Calculated properties

[PBEsol ΔSCF on r2SCAN geometries] diamond-cubic Ge, defect pair of substitutional Ga and substitutional Sb, at the measured lattice, charge 0, atom: Ge with 1 Ga at 2.41 Å and 3 Ge at 2.44 Å, 2.4 Å from the defect (remark: such values missed their lab check; one k-point can split like atoms by about 0.3 eV): Ge 2p XPS chemical shift relative to the defect-free host = -0.26 eV